First-principles data

r²SCAN run on Sr3Ir2O9 (space group R-3c) finished: shear elastic modulus = 20 GPa, E = 55 GPa
G0W0 from r2SCAN (with r2SCAN's spin-orbit coupling added) run on ZnBeTe2 (space group Pna2_1) finished: computed Eg^dir (G0W0+SOC) = 2.92 eV, computed energy difference between the lowest direct and fundamental quasiparticle gaps (G₀W₀ including spin–orbit coupling) = 0.00 eV
r²SCAN run on Bi2Sn2O7 (bismuth tin oxide) (space group Cc) finished: electronic contribution to the dielectric constant from r2SCAN = 4.96
r2SCAN+rVV10 run on CuIn5Al4F30 (space group P-1) finished: site magnetic moment (max.) = 1.24 μ_B, saturation magnetization = 0.00 T, energy by which FM order is favored over the best competing order = -1 meV per magnetic atom
r²SCAN run on Ag2CuVO4 (space group Cc) finished: shear elastic modulus = 20 GPa, E = 55 GPa
r2SCANh run on ZnSi2N2 (space group Pbca) finished: magnetization M = 0.00 Bohr magnetons per atom
the study of doping limits (r2SCAN+rVV10, against HSE06's band edges) run on MgHgSn2As4 (space group I-4) finished: n-type pinning energy below the CBM = -0.63 eV, p-type Fermi-level pinning energy above the valence-band maximum = 0.31 eV
r2SCAN+rVV10 run on Na7Ga9S16 (space group P1) finished: magnetization M = 0.00 Bohr magnetons per atom